{"formula": "atomic I adsorbed on Co/Si-terminated CoSi(100) precovered with 0.6 iPr-dad per nm²", "case": "1.56 nm² cell, iPr-dad: 1,4-diisopropyl-1,4-diazabutadiene", "xc": "rev-vdW-DF2", "nearest-neighbour I_ads–Co_surf distance [angstrom]": 2.58, "nearest-neighbour I_ads–Si_surf distance [angstrom]": 3.08}